Calculated properties

Crystal  Space group  Functional  Formation enthalpy [eV per atom]  measured
tetragonal Li2Mn5Ga3Al2 intermetallic  P4/mmm, tetragonal  DFT-r2SCAN  -0.23  -
tetragonal lithium cobalt manganese sulfide Li2CoMnS4  I-4, tetragonal  DFT-r2SCAN  -0.91  -
triclinic LiPO3  P-1, triclinic  DFT-HSE06  -2.37  LiPO3 (monoclinic, P2/c): formation enthalpy = -1254.8 kJ/mol (298 K)
monoclinic mercury manganese iodide Hg2MnI6  P2/c, monoclinic  r²SCAN+U+rVV10  -0.48  -
trigonal magnesium zirconium hydride MgZr2H6  P-3m1, trigonal  DFT-PBE  -0.44  -
tetragonal scandium magnesium hydride ScMgH4  P4/mmm, tetragonal  DFT-r2SCAN  -0.45  -
orthorhombic Na3O(NO2)  Amm2, orthorhombic  DFT-r2SCAN  -1.08  -
rhombohedral SrSiF6  R-3, rhombohedral  DFT-r2SCAN  -3.81  -
Y7Fe6Co16  Fm-3m  DFT-r2SCAN  -0.10  -
rhombohedral potassium lithium phosphide KLi2P  R-3m, rhombohedral  r²SCAN+rVV10  -0.66  -
cubic lithium arsenide Li3As  Fm-3m, cubic  DFT-r2SCAN  -0.79  Li3As (P63/mmc): formation enthalpy = -340 kJ/mol
Li2MnSiO4  Pm  r²SCAN+U  -2.61  -
orthorhombic Cr2SiO4  Fddd, orthorhombic  DFT-HSE06  -2.35  -
NiFe3O5F  P21  r²SCAN+U  -1.73  -
cubic silver molybdenum oxide Ag4MoO4  F-43m, cubic  DFT-r2SCAN  -0.94  -
monoclinic KAsSe2  Cc, monoclinic  DFT-r2SCAN  -0.73  -
tetragonal Zr2Mn3Co3Ir2 intermetallic  I-4, tetragonal  DFT-r2SCAN  -0.45  -
monoclinic bismuth uranium oxide BiUO4  C2/c, monoclinic  DFT-r2SCAN  -2.61  -
Bi2HgF8  C2/m  DFT-r2SCAN  -2.31  -
rhombohedral calcium hafnium oxide CaHfO3  R32, rhombohedral  DFT-r2SCAN  -3.57  CaHfO3 (Pnma): formation enthalpy = -433 kcal/mol (298 K)
hexagonal cesium sodium phosphide Cs2NaP  P63/mmc, hexagonal  LAK  -0.35  -
trigonal cesium technetium fluoride Cs2TcF6  P-3m1, trigonal  DFT-r2SCAN  -2.89  -
cubic titanium hydride TiH  Fm-3m, cubic  DFT-PBE  -0.32  -
orthorhombic potassium manganese tin telluride K2Mn4SnTe3  Amm2, orthorhombic  DFT-r2SCAN  -0.61  -
GdZrH4  P4/mmm  DFT-r2SCAN  -0.68  -
cubic lanthanum copper iron oxide LaCu4Fe3O12  Im-3, cubic  DFT-r2SCAN  -1.36  -
trigonal Li7Ti2Ag6 intermetallic  P-3m1, trigonal  DFT-r2SCAN  -0.05  -
monoclinic K3LiSiO4  C2, monoclinic  DFT-r2SCAN  -2.31  -
orthorhombic manganese tantalum fluoride MnTaF7  Imma, orthorhombic  r²SCAN+U  -3.31  -
monoclinic gadolinium aluminum tungsten oxide GdAlWO6  Pc, monoclinic  r²SCAN+U  -2.97  -
monoclinic silver cobalt fluoride Ag2CoF6  Pc, monoclinic  DFT-r2SCAN  -1.66  -
monoclinic Tl3BSe3  P21/m, monoclinic  r²SCAN+rVV10  -0.38  -